Formula & Method & Shortest tungsten-tungsten bond from adsorbate to surface [Å] & Shortest adsorbate-to-substrate C–W bond distance [Å] & Shortest adsorbate-to-substrate H–W bond distance [Å] & max. W-C bond length (adsorbate) [Å] & max. C-H bond length (adsorbate) [Å] \\
\hline
W(CH2)(CH3)/W(110) & rev-vdW-DF2 & 2.48 & 2.22 & 2.04 & 2.21 & 1.20 \\